PET-OMat-S (machine-learned potential) predicts that ordered Mg<sub>0.25</sub>Zn<sub>0.75</sub>S<sub>0.25</sub>Te<sub>0.75</sub> [Amm2] (remark: without LO-TO splitting) has a highest phonon wavenumber at q = 0 (without LO–TO splitting) of 293 cm⁻¹.

DFT (PBEsol) gives SnSi9 [Imm2] a lowest optical phonon frequency at Γ (imaginary shown as negative) of 70.19 cm⁻¹, an average lattice thermal conductivity at room temperature of 33.27 W/m·K and a lattice thermal conductivity (κ<sub>xx</sub> + κ<sub>yy</sub> + κ<sub>zz</sub>)/3 at room temperature with one isotope per element of 35.25 W/m·K.

SevenNet-l3i5 (machine-learned potential) gives Lu<sub>2</sub>OSeF<sub>2</sub> [R-3m] (+2% (11-20) biaxial strain) a cell volume per atom of 15.1 Å3/atom.

DFT (r2SCAN) predicts that ordered ZnAl<sub>0.25</sub>Ga<sub>0.75</sub>PO [P1] has a static dielectric constant ε<sub>0</sub> of 12.1.